DFT results

crystal & symmetry & system & theory & remark & result & lab value \\
\hline
36H-silicon carbide & - & shear strain of +4.5% between the [0001] and [11$\bar{2}$0] directions & HSE & - & computed minimum vertical band gap 3.775 eV; strain energy per atom 11.24 meV atom⁻¹; τ$_{shear}$ 7.764 GPa & unstrained SiC (cubic, F-43m): smallest direct gap = 6.0 eV (300 K) \\
BeHg3S2Se2 & R3m & - & PET-OMAD-S (machine-learned potential) & - & minimum optical phonon frequency ω$_{min}$ at the Γ point (imaginary modes negative) 14.22 1/cm & - \\
NbMoS4 & R3m & +3% shear strain between [11-20] and [1-100] & HISS & - & density of states N(E) averaged over approximately E$_{F}$ ± 0.2 eV 0.355 states/eV per atom & - \\
Pb$_{2}$H$_{2}$Cl$_{4}$ & P2$_{1}$/c, monoclinic & - & r²SCAN+rVV10 & - & formation enthalpy -0.7 eV atom⁻¹ & - \\
Sr2CrTaO6 & P4/mcc & - & r²SCANh & not the ground state & strong optical absorption onset E$_{onset}$ at 10 μm⁻¹ 4.413 eV; optical reflectivity at a wavelength of 589 nm 13.52 %; refractive index at a wavelength of 589 nm 2.163; 589 nm extinction coefficient 0.000; refractive index at a wavelength of 193 nm 2.667; 193 nm extinction coefficient 0.689 & - \\
Cd$_{2}$LuSbO$_{6}$ & C2/m, monoclinic & - & GGA-PBEsol & - & strong optical absorption onset E$_{onset}$ at 10 μm⁻¹ 3.379 eV; optical reflectivity at a wavelength of 589 nm 16.70 %; refractive index at a wavelength of 589 nm 2.371; 589 nm extinction coefficient 0.146; refractive index at a wavelength of 193 nm 2.491; 193 nm extinction coefficient 0.715 & - \\
Fe$_{3}$Pt$_{2}$Pd intermetallic & Imma, orthorhombic & ferromagnetically ordered & GGA-PBEsol & - & average volume per atom 13 A^3/atom & - \\
W$_{2}$Mo$_{4}$AlGa intermetallic & P$\bar{1}$, triclinic & atomic ordering with P$\bar{1}$ symmetry & r²SCAN+SOC & - & density of states N(E) averaged over approximately E$_{F}$ ± 0.4 eV 0.419 states/eV per atom & - \\
CrPt$_{2}$ intermetallic & I4/mmm, tetragonal & - & SevenNet-0 (machine-learned potential) & - & average volume per atom 14 A^3/atom & - \\
Ta4Mo3 & I4/mmm & -1% uniaxial strain along [100] & GGA-PBEsol & - & density of states N(E) averaged over approximately E$_{F}$ ± 0.2 eV 0.788 states/eV per atom; strain energy per atom 1.241 meV atom⁻¹; uniaxial normal stress (compression negative) -2.554 GPa & - \\
PbH3Br & Cmc21 & - & GLLB-SC & - & hole effective mass m$_{h}$* harmonically averaged over directions 1.438 m0 & - \\
CuCo5 & Cmmm & +1.5% biaxial strain in the (100) plane & r²SCAN & - & computed electronic band gap 0.0 eV & - \\